Computed values

We ran PBEsol on the (010) surface of Be2ZnSe3 (Cc) (5.6 Å film) and found that its γ_surf is 0.55 J m⁻².